Computed values

r2SCAN meta-GGA predicts that Cs3Au2Br (P4/mmm, no. 123) has an enthalpy of formation of -0.95 eV per atom.
r2SCAN meta-GGA predicts that a neutral Ag-on-Al antisite (6-fold site) in Ca3Ag4Al7 (P-1) (28-atom cell) has a N(E) within ~0.4 eV of E_F of 0.338 states/eV per atom.